Simulation summary

| Compound | Space group | Functional | Ratio of absorption cross-section to particle volume for a small sphere suspended in water at wavelengths of 400 to 700 nm [μm²/μm³] | Ratio of absorption cross-section to particle volume for a small sphere suspended in water at wavelengths of 700 to 1350 nm [μm²/μm³] |
|---|---|---|---|---|
| Sc6AsS5 | C2/m | r2SCAN | 35 | 9.5 |